DFT results

[r2SCAN+rVV10] BaCa2SbP (space group P4mm), at 300 K: lattice contribution to the thermal conductivity along a within one grain of size 100 nm = 2.3 W/m-K, lattice thermal conductivity along the b axis within a single 100 nm grain = 2.3 W/m-K, κL ∥ c (within one 100 nm grain) = 0.83 W/m-K
[r2SCAN+U] BaCaMn2O5 (space group P4/mmm), at 600 K: lattice thermal conductivity = 4.3 W/m-K, isotopically pure lattice thermal conductivity = 4.3 W/m-K, lattice thermal conductivity at a grain size of 100 nm = 3.5 W/m-K, lattice heat diffusivity = 1.4 mm²/s, CV = 3.14 MJ/(m³ K), heat-capacity-weighted relative anharmonic linewidth (% of phonon frequency) = 4.3
[HSE06] MgMoO4·H2O (space group P-1, triclinic): electronic part of the relative permittivity (εel) = 2.77, n = 1.67, birefringence = 0.043, optical reflectivity at photon energies below Eg = 0.062, optical polarizability = 9.39 Å³ per formula unit
[r2SCAN+rVV10] alpha-GeSe (space group Pnma), at 600 K: median group velocity of heat-carrying phonons along the direction of lowest thermal conductivity = 1.2 km/s, median relaxation time τ of the heat carriers in the most thermally resistive direction = 11 ps
[r2SCAN+U] Ba2Mn(PO4)2 (space group P21/c, monoclinic) (remark: without LO-TO splitting): ω_max(Γ) = 1158 cm^-1
[r²SCAN] BaGa2B2O7 (space group Cmcm, orthorhombic): specific heat capacity at constant volume cV (T = 298 K) = 0.479 kJ/(kg K)
[HSE06+SOC] HfMo2O8 (space group P-3m1), holes: maximum S²σ/τ at 300 K = 22 ×10¹⁰ W/(m K² s), maximum S²σ/τ at 600 K = 30 ×10¹⁰ W/(m K² s), maximum S²σ/τ at 900 K = 33 ×10¹⁰ W/(m K² s)
[r²SCAN] Ir3Si (space group I4/mcm, tetragonal), T/K = 600: frequency below which phonons contribute 50% of κL = 84 cm^-1, frequency below which phonons contribute 90% of κL = 176 cm^-1
[r2SCAN+rVV10] Ca3PCl3 (space group Pm-3m): average on-site IFC (Ca) = 86 N/m, average on-site IFC (P) = 124 N/m, average on-site IFC (Cl) = 50 N/m
[r²SCAN] SrZrTeO6 (space group P312): average on-site IFC (Sr) = 92 N/m, average on-site IFC (Zr) = 371 N/m, average on-site IFC (Te) = 745 N/m, average on-site IFC (O) = 220 N/m
[HSE06+SOC] Cu2MgRh4S8 (space group R-3m, rhombohedral): intrinsic carrier density at 600 K = 2.9e+16 cm⁻³, intrinsic carrier density at 900 K = 1.2e+18 cm⁻³
[r²SCAN] Ag2Sc2TiS6 (space group P-31m), at 300 K: median group velocity of heat-carrying phonons along the direction of lowest thermal conductivity = 1.9 km/s, median relaxation time τ of the heat carriers in the most thermally resistive direction = 0.81 ps
[r²SCAN] Zn3MnS4 (space group P3m1): energy above the hull (EAH) = 10 meV per atom, cohesion energy = 3.44 eV atom⁻¹, mass density = 3.93 g cm⁻³
[HSE06+SOC] Y3BiO6 (space group Cmc21, orthorhombic), conduction-band electrons: S at carrier concentration 1e+18 cm⁻³ and T = 600 K = -592 uV/K, S at carrier concentration 1e+19 cm⁻³ and T = 600 K = -395 uV/K, S at carrier concentration 1e+20 cm⁻³ and T = 600 K = -206 uV/K, S at carrier concentration 1e+21 cm⁻³ and T = 600 K = -68 uV/K
[r²SCAN] MgInCrS4 (space group Imma, orthorhombic) (remark: without LO-TO splitting): ω_max(Γ) = 377 cm^-1
[r2SCAN+rVV10] CsErCdTe3 (space group Cmcm, orthorhombic): centroid of the Cs-projected phonon DOS = 53 cm^-1, centroid of the Er-projected phonon DOS = 86 cm^-1, centroid of the Cd-projected phonon DOS = 101 cm^-1, centroid of the Te-projected phonon DOS = 98 cm^-1